According to r2SCAN on HSE06 geometries, the B<sub>Si</sub>–Au<sub>Si</sub> complex in c-Si (charge +1, spin 1/2, about C3v symmetry, nucleus: Si with 3 Si at 2.35 to 2.37 Å and 1 Au at 2.51 Å, 4.09 Å from the atom with the most spin, mean of 3 alike) (remark: sensitive to the k-mesh; rough, as it's sensitive to the k-mesh; the isotropic part lacks core polarization) has an isotropic ²⁹Si hyperfine coupling a of -18.4 MHz and an axial ²⁹Si hyperfine coupling b (A∥ = a + 2b) of -4.56 MHz.